Calculated properties

GaHfNi2 [Fm-3m] by r2SCAN → density 11.15 g cm⁻³, energy relative to competing phases 55 meV/atom, atomisation energy per atom 5.20 eV/atom, Fermi-level density of states 0.68 per eV per atom
TiZnF6 [R-3] by r2SCAN → density 3.65 g cm⁻³, atomisation energy per atom 4.71 eV/atom
Zn3Te2Se [Cc] by r2SCAN+rVV10 → density 5.62 g cm⁻³, energy relative to competing phases 13 meV/atom, atomisation energy per atom 2.75 eV/atom
In2TeS2 [R3m] by r2SCAN+rVV10 → density 5.15 g cm⁻³, energy relative to competing phases 64 meV/atom, atomisation energy per atom 3.38 eV/atom
Nb4CrSi3 [I4/mcm] by r2SCAN → density 6.89 g cm⁻³, energy relative to competing phases 2 meV/atom, atomisation energy per atom 6.04 eV/atom, Fermi-level density of states 0.40 per eV per atom
In3AlSb4 [P-43m] by r2SCAN+rVV10 → density 5.37 g cm⁻³, energy relative to competing phases 6 meV/atom, atomisation energy per atom 3.06 eV/atom
NbCrAl [Amm2] by r2SCAN → density 6.34 g cm⁻³, energy relative to competing phases 111 meV/atom, atomisation energy per atom 4.66 eV/atom, Fermi-level density of states 0.53 per eV per atom
ilmenite-type MnNiO3 by r2SCAN+U → density 5.67 g cm⁻³, energy relative to competing phases -43 meV/atom
Be2Ge2AsP3 [C2] by r2SCAN → density 3.81 g cm⁻³, energy relative to competing phases 4 meV/atom, atomisation energy per atom 3.86 eV/atom
ZnPdHf [Pnma], ISPIN = 1 by r2SCAN → density 11.45 g cm⁻³, atomisation energy per atom 4.52 eV/atom, Fermi-level density of states 0.632 per eV per atom
TlCdY [P63mc] by r2SCAN → density 8.81 g cm⁻³, energy relative to competing phases -35 meV/atom, Fermi-level density of states 0.15 per eV per atom
YGa3N4 [Cm] by r2SCAN → density 5.66 g cm⁻³, energy relative to competing phases 220 meV/atom, atomisation energy per atom 4.73 eV/atom
V2TlTe4 [C2/m] by r2SCAN+rVV10 → density 6.66 g cm⁻³, energy relative to competing phases 39 meV/atom, atomisation energy per atom 3.63 eV/atom, Fermi-level density of states 0.41 per eV per atom
Ga10FeLa2 [I4/mmm] by r2SCAN → density 6.83 g cm⁻³, energy relative to competing phases -3 meV/atom, atomisation energy per atom 3.61 eV/atom, Fermi-level density of states 0.24 per eV per atom
Li3SrCuN2 [Imma] by r2SCAN → density 3.46 g cm⁻³, energy relative to competing phases 17 meV/atom, atomisation energy per atom 3.35 eV/atom
La2Ge2Si [Cmcm] by r2SCAN → density 6.12 g cm⁻³, energy relative to competing phases 46 meV/atom, atomisation energy per atom 4.86 eV/atom, Fermi-level density of states 0.45 per eV per atom
LaB3O6 [C2/c] by r2SCAN → density 4.20 g cm⁻³, energy relative to competing phases 7 meV/atom, atomisation energy per atom 6.93 eV/atom [lab value: density = 4.18 g/cm³ (monoclinic, single crystal)]
Cu2AgSbS4 [I-42m] by r2SCAN → density 4.83 g cm⁻³, energy relative to competing phases 18 meV/atom, atomisation energy per atom 3.39 eV/atom
wolframite-type MoMnO4 [P2/c] by r2SCAN → density 5.32 g cm⁻³, energy relative to competing phases -58 meV/atom, atomisation energy per atom 5.53 eV/atom [lab value: MoMnO4 (monoclinic, C2/m): density = 4.05 g/cm³ (298 K)]
GaBaGe [P63/mmc] by r2SCAN → density 5.55 g cm⁻³, energy relative to competing phases -6 meV/atom, atomisation energy per atom 3.57 eV/atom, Fermi-level density of states 0.45 per eV per atom
PtLu [Pnma] by r2SCAN → density 14.79 g cm⁻³, atomisation energy per atom 6.36 eV/atom, Fermi-level density of states 0.52 per eV per atom
Rb3Ga2As2 [Immm] by r2SCAN → density 3.99 g cm⁻³, energy relative to competing phases -4 meV/atom, atomisation energy per atom 2.47 eV/atom, Fermi-level density of states 0.34 per eV per atom
AlV [Cmmm] by r2SCAN → density 4.45 g cm⁻³, atomisation energy per atom 4.44 eV/atom, Fermi-level density of states 0.37 per eV per atom
FeB-type CuLa, ISPIN = 1 by r2SCAN → density 6.84 g cm⁻³, atomisation energy per atom 4.08 eV/atom, Fermi-level density of states 0.603 per eV per atom